Computed values

Q: What does MACE-MPA-0 (machine-learned potential) give for SnAg2Ni2Sb (P4mm)?
A: The elastic constant C44 is 28.10 GPa and the Poisson's ratio (Hill average) is 0.381.